compound & symmetry & case & functional & average displacement of first-nearest-neighbor atoms away from the defect site [angstrom] & greatest distance moved by any host atom [angstrom] \\
\hline
Hf3Zr3In & No. 176 & neutral Hf-on-In antisite, 28-site supercell & DFT-r2SCAN & 0.010 & 0.034 \\
Hf2TiInN & P4/mmm & neutral Ti-on-In antisite, 30-atom cell & DFT-r2SCAN & -0.046 & 0.073 \\
Li5CuO4 & C2/m & neutral Cu vacancy, 40-atom cell & DFT-r2SCAN & 0.144 & 0.153 \\
La3YSc2O9 & No. 8 & neutral Sc vacancy (4-fold site), 45-site supercell & DFT-HSE06 & 0.286 & 1.159 \\
Cu3SbTe4 & No. 121 & neutral Cu-on-Sb antisite, 40-site supercell & DFT-r2SCAN & -0.262 & 0.262 \\
Zr3Ta2Ti3Si8 & No. 6 & neutral Ta vacancy (site 2 of 2), 32-site supercell & DFT-r2SCAN & -0.046 & 0.095 \\
Zr6PtGe2 & P31m & neutral Zr vacancy (11-fold site), 27-atom cell & DFT-r2SCAN & -0.021 & 0.248 \\
KMnCl3 & No. 140 & neutral K vacancy, 30-site supercell & DFT-PBEsol & 0.143 & 0.314 \\
Mg4Au3Cu & R-3m & neutral Au vacancy (8-fold site), 32-atom cell & DFT-r2SCAN & -0.029 & 0.029 \\
Ba3Ca & P4/mmm & neutral Ba-on-Ca antisite, 32-atom cell & DFT-r2SCAN & 0.068 & 0.072 \\
AuGeAs2 & I-42d & neutral Ge vacancy, 32-atom cell & DFT-r2SCAN & -0.226 & 0.235 \\
Nb2MoAl3N6 & P3m1 & neutral Nb-on-Al antisite (site 1 of 3), 48-atom cell & DFT-r2SCAN & 0.095 & 0.158 \\